With a calculation of Ce³⁺'s light (r2SCAN+U ΔSCF and a learned potential's force constants), we obtain for GdLuSiO5 (space group P21/c) a width of each of the two Ce³⁺ emission bands at room temperature of 370 meV.
Calculations on monoclinic LaGdSiO5 (space group #14) (site: Gd) with a calculation of Ce³⁺'s light (r2SCAN+U ΔSCF and a learned potential's force constants) yield a width of each of the two Ce³⁺ emission bands at room temperature of 254 meV.
Calculations on orthorhombic strontium aluminum sulfide (SrAl2S4) (space group #70) with a calculation of Ce³⁺'s light (r2SCAN+U ΔSCF and a learned potential's force constants) yield a width of each of the two Ce³⁺ emission bands at room temperature of 121 meV.
Calculations on hexagonal BaGd3YSi3O13 (space group #173) with a calculation of Ce³⁺'s light (r2SCAN+U ΔSCF and a learned potential's force constants) yield a width of each of the two Ce³⁺ emission bands at room temperature of 340 meV.
Calculations on LaLuB2O6 (space group P21/c) with a calculation of Ce³⁺'s light (r2SCAN+U ΔSCF and a learned potential's force constants) yield a width of each of the two Ce³⁺ emission bands at room temperature of 269 meV.